DFT results

orthorhombic dicopper trioxide in Fdd2, #43, (110)-oriented surface, 14.9 Å thin film | mBEEF | electron affinity 7.37 eV
monoclinic Ge$_{2}$Si$_{5}$C in Cm, #8, (010)-oriented surface, 5.5 Å thin film | r2SCAN+D3(BJ)+SOC (remark: doubtful: the cells may differ in a second way, such as a distortion that only some of them made, so their differences needn't come from the stated change) | electron affinity 4.76 eV
monoclinic IrCuS$_{2}$ in C2/m, #12, (001)-oriented surface, 12.2 Å thin film | r2SCAN | electron affinity 4.60 eV
ZnMoN2 in P63mc, (11-20) surface, 5.8 Å film | HSEsol | electron affinity 3.52 eV
Sc2InN3 in C2/c, (010) surface, 14.4 Å film | PBEsol | electron affinity 3.77 eV
monoclinic Hf$_{3}$S$_{2}$Se$_{2}$Te$_{2}$ in C2, #5, 2D sheet, 1-layer | r2SCAN+D3(BJ) | electron affinity 4.89 eV
triclinic TiCsSeS$_{2}$ in P-1, #2, (110)-oriented surface, 13.7 Å thin film | PBEsol | electron affinity 3.66 eV
monoclinic Ge$_{5}$Si in P2$_{1}$/m, #11, (010)-oriented surface, 4.0 Å film with H-terminated surfaces | PBEsol | electron affinity 2.97 eV